First-principles data

compound	system	method	remark	full-layer coverage, until sites run out or further molecules gain over 0.5 eV less than the first [molecules per nm²]
a-Al2O3 (7.2 OH/nm²)	inhibitor layer of (diethylamino)trimethylsilane (bound by SiMe3(NEt2) + H* → SiC3H9* + C4H11N), 1.11 nm² cell	r2SCAN+rVV10	this method missed its lab check on layers' densities and losses; one patch of a glass that a learned potential made; the slab has a lower form; this layer may not form	2.7